Formula; Symmetry; lab value; Method; Energy of formation [eV/atom]
Ag2Mo2O7; P-1; -; r2SCAN; -1.61
Ca1 Se3; P-42_1m, tetragonal; -; r2SCAN; -1.00
Ni1 Ti1 Zn2; F-43m, cubic; -; r2SCAN; -0.31
Ca3 N2; C2/m, monoclinic; Ca3 N2 (Ia-3): formation enthalpy = -436 kJ/mol (298 K); r2SCAN+rVV10; -0.97
La2 Mo1 O6; I4_1/acd, tetragonal; -; r2SCAN+U; -3.15
monoclinic fergusonite-type HoNbO4; -; -; r2SCAN+rVV10; -3.55
Ge6 La1 Rh4; I-42m, tetragonal; -; r2SCAN; -0.62
LaAgO2; R-3m; -; r2SCAN; -2.37
La3 O1 Pb1; Pm-3m, cubic; -; r2SCAN+rVV10; -1.66
Ba3Au3Zn2; Cmcm; -; r2SCAN; -0.61
Ag5 Sr1; P6/mmm, hexagonal; -; r2SCAN; -0.18
TiSi2O6; C2; -; r2SCAN; -3.07
Pb7Zr8GeO24; P1; -; PBEsol; -2.52
Al1 Cu6 Li3; P2_1/m, monoclinic; -; r2SCAN; -0.05
As2 Ba1 Mn1 O8; C2/m, monoclinic; -; r2SCAN+U; -1.97
CaPtAl; Pnma; -; r2SCAN; -1.03